CCSD(T)//ωB97X-D3(BJ) gives dissociative electron ionisation of an isolated HfFCl2 molecule into HfFCl⁺, atomic chlorine and 2 outgoing electrons (remark: not checked against measurements) a thermochemical threshold at 0 K of 12.75 eV.

harmonic transition-state theory on optB88-vdW//rev-vdW-DF2 predicts that MoO2Br2* dissociation to MoO2Br* + Br* on O/Mo(110) with 10.7 O atoms/nm² (in-plane cell area 1.12 nm²) (remark: the same calculation in rev-vdW-DF2 missed its lab check on clean surfaces' barriers; the layer has a lower arrangement that the search missed; the barrier may be too high, as the path starts above the reactants' lowest state; the layer rearranges into a higher form than its reference, and a lower one may exist) has a log10 of the reactive sticking coefficient at 300 °C, neglecting site blocking by the layer of 0.0.

scalar-relativistic PBE0 predicts that an isolated pair of neutral Rb and Ru atoms (lowest electronic state found, head-on collision, by centre-of-mass energy) (remark: not checked against measurements) has an internuclear separation at closest approach for E = 1000 eV of 0.654 angstrom and an internuclear separation at closest approach for E = 3000 eV of 0.4667 angstrom.

r²SCAN+rVV10 gives SiCl4 on the rutile TiO2 (110) surface, bare (not dissociated, surface concentration 0.87E14 cm-2) (remark: at best metastable, as a reacted form is lower in r2SCAN+rVV10) a distortion energy of the surface on adsorption of 0.03 eV, a distortion energy of the adsorbate, E_dist,ads of 0.02 eV, an interaction energy of the deformed adsorbate and surface of -0.78 eV, a nonlocal correlation contribution to the adsorption energy (dispersion) of -0.42 eV, an adsorption-induced change in zero-point energy of 0.02 eV and a top harmonic vibrational wavenumber of the adsorbate of 636 cm-1.

scalar-relativistic LDA gives an isolated system of one neutral argon atom and one neutral scandium atom (lowest-energy state found, with respect to the isolated atoms) (remark: not checked against measurements) a V(r = 0.5 Å) of 842.0 eV, a V(r = 0.6 Å) of 509.8 eV, a V(r = 0.7 Å) of 324.3 eV, a V(r = 0.8 Å) of 202.3 eV, a V(r = 0.9 Å) of 126.8 eV and a V(r = 1 Å) of 83.61 eV.

ωB97M-V//ωB97X-D3(BJ) gives the splitting of the free MgCl⁺ molecular ion into a singly charged magnesium cation and a neutral chlorine atom (remark: not checked against measurements) an energy change on dissociation at 0 K of 3.13 eV.

RPBE//r²SCAN+rVV10 gives the reaction SiH3CH3(g) → SiH3* + CH3* (dissociative adsorption) at two neighbouring rebonded atoms at a step's foot (bare Si and bare Si) on otherwise H-passivated Si(001)-2×1 surface with rebonded SB steps (A = 4.73 nm² per surface cell) (remark: not checked against measurements) an adsorption energy of the reactant before it reacts (negative values mean binding) of 0.18 eV and a reaction energy ΔE, separated reactants → product of -1.99 eV.

r²SCAN+rVV10 gives the reaction HfCp(OMe)3 → C8H13HfO3* + H* (by C-H scission; HfCp(OMe)3 = (cyclopentadienyl)trimethoxohafnium) at a full inhibitor layer of butanethiol (bound by BuSH → C4H9* + S* + ½ H2; 2.7 per nm²), less one molecule per cell, on pristine W(110) (A = 1.48 nm² per cell) a Bader atomic charge of the C atom taking part in the reaction, at the transition state of -0.35 e and a Bader atomic charge of the H atom taking part in the reaction, at the transition state of -0.04 e.

rev-vdW-DF2 predicts that a bilayer of WSSe (S-W-Se from the bottom) on MoSSe (S-Mo-Se from the bottom) in AbA BcB stacking (stacking listed bottom to top, anions in uppercase, layers strained to a common in-plane lattice constant) (remark: not checked against measurements) has a calculated E_gap of 1.14 eV.

DFT (PBEsol) gives wurtzite AlN with Be on 25% of the cation sites and Ti on 25% of the cation sites (stress-free, one quasi-random Al24Be12Ti12N48 cell) (remark: functionals disagree widely) an ε_⊥^S (static, E ⊥ c) of 11.97 and a static dielectric constant along c at fixed strain of 24.50.

PBEsol on rescaled r²SCAN geometries predicts that a free-standing 1.45 nm thick (111) film of Cu (Fm-3m) (7 atomic layers, 300 K, current along [10-1]) (remark: not checked against measurements) has a ballistic-limit G/W of 22.8 G₀/nm, a ballistic conductance normalised to cross-sectional area of 1.23 ×10¹⁵ S/m², a (G_bal/A)/(G_bal/A)_bulk of 1.04 and a CRTA conductivity divided by the bulk value at identical τ of 0.967.

r²SCAN-D4//ωB97X-D3(BJ) gives the vapor-phase conversion of BCl3 and SiH2Cl2 into BHCl2 and SiHCl3 by exchange of ligands (remark: not checked against measurements) an activation enthalpy ΔH‡ at 298 K for the singlet pathway from isolated reactants of 83.5 kJ/mol.